Y2Pd5Pt [Pbam]
functional: r2SCAN
unscreened plasma energy of free electrons: 4.48 eV
least unscreened plasma energy over polarisations: 4.25 eV
lowest plasmon: 0.97 eV
width of clear window above plasmon: 0.00 eV
sunlight absorbed by an opaque piece: 50 %
daylight through a 10 nm film: 18 %